{"compound": "clean Si(111)-2×2 with adatoms", "system": "band of the symmetric Si-H stretch of SiH3 bonded to Si (one mode per cell) at the reacting site after the step SiH4(g) → SiH3* + H* (at an adatom and the nearest rest atom (bare Si and bare Si)), 1.5 nm² cell", "method": "DFT (PBEsol)", "remark": "not checked against measurements; the product may have lower forms", "IR intensity per cell with the field normal to the surface [km/mol]": 16}
{"compound": "gas-phase reaction ReBr(CO)5 → ReBr(CO)4 + CO", "method": "ωB97M-V//PBE0-D3(BJ)", "remark": "not checked against measurements", "bond dissociation enthalpy (BDE) at 298 K [kJ mol⁻¹]": 126.4, "reaction free energy at 298 K and 1 bar [kJ mol⁻¹]": 79, "reaction free energy at 500 K and 1 bar [kJ mol⁻¹]": 45, "reaction free energy at 700 K and 1 bar [kJ mol⁻¹]": 12}
{"compound": "hydroxylated α-cristobalite SiO2(101) (single silanols, 4.9 OH/nm²)", "system": "band of the rock of CH3 bonded to N (the 2nd highest in wavenumber of 4 such; one mode per cell) at the reacting site after the step O-H* + SiMe2(NMe2)2 → O-SiMe2(NMe2)* + HNMe2, 1.6 nm² cell", "method": "r²SCAN+rVV10", "remark": "not checked against measurements; the product may have lower forms", "IR intensity per cell with the field normal to the surface [km/mol]": 5.1}
{"compound": "InGaZnO4 with an amorphous structure", "system": "Ga atom (bonded to 4 O; to 5 O without the defect; 3.53 Å from the defect) at an O vacancy holding two H (charge +2; as one H on metal and a hydroxyl; the missing O was bonded to 3 In and 1 Zn; nearest metals Zn at 1.7 Å, In at 2.2 Å, In at 2.3 Å, In at 2.5 Å and Zn at 3.0 Å)", "method": "LAK on r²SCAN geometries", "remark": "such values missed their lab check; a learned potential made the glass; the sign means little, as η is near 1", "⁷¹Ga quadrupole coupling constant (C_Q) [MHz]": -8.7}
{"compound": "bare RuAl(110)", "system": "Mo atom (bonded to 2 O and 2 Cl, and to 2 Ru and Al of the surface) of intact adsorbed MoO2Cl2, coverage 1.00 per nm²", "method": "r²SCAN ΔSCF on r²SCAN+rVV10 geometries", "remark": "not checked against measurements; partly dissociated, with a bond stretched by over 18%; at best metastable, as a reacted form is lower; less sure for a transition metal in a compound", "vacuum-referenced Mo 3d5/2 binding-energy shift (work function of the adsorbate-free surface added) vs. gas-phase MoO2Cl2 (Mo bonded to 2 O and 2 Cl) [eV]": -5.41, "Mo 3d5/2 core-level shift in the initial-state approximation, referenced to Mo with 2 O and 2 Cl bonded neighbors in gaseous MoO2Cl2, with the pre-adsorption work function added [eV]": -1.55, "final-state (screening) part of the Mo 3d5/2 shift (relative to Mo bonded to 2 O and 2 Cl in gaseous MoO2Cl2, after adding the adsorbate-free surface's work function) [eV]": -3.86}
{"compound": "amorphous multicomponent oxide with In, Ga and Zn cations in a mole ratio of 2:3:1", "system": "O atom (bonded to 3 In; 3.28 Å from the defect) at an O vacancy holding one H (charge +1; as H on metal; the missing O was bonded to 1 In and 2 Ga; nearest metals Ga at 1.7 Å, In at 2.0 Å, Ga at 2.8 Å, Ga at 2.9 Å and Ga at 3.3 Å)", "method": "DFT (r2SCAN)", "remark": "such values missed their lab check; a learned potential made the glass", "¹⁷O C_Q [MHz]": 3.01, "asymmetry parameter η of the electric field gradient tensor": 0.50}
{"compound": "Br-covered Ta(110) (3.3 Br atoms per nm² on the terrace)", "system": "etch step *TaBr3 + *Br → TaBr4(g) (the Ta is an adatom, and takes Br from the terrace), 1.23 nm² cell", "method": "r²SCAN+rVV10", "remark": "the open-shell product is less sure", "ZPE correction to the reaction energy toward the non-interacting products [eV]": -0.03}
{"compound": "HfF4 + HCl → HfClF3 + HF (gas-phase protonolysis)", "method": "CCSD(T)//ωB97X-D3(BJ)", "remark": "the same calculation in ωB97M-V missed its lab check on activation energies; the saddle lies below the separated products; its basis overbinds saddles with such heavy atoms, so the barrier is probably too low", "Δ‡H at 298 K (singlet PES, referenced to separated reactants) [kJ mol⁻¹]": 10.6}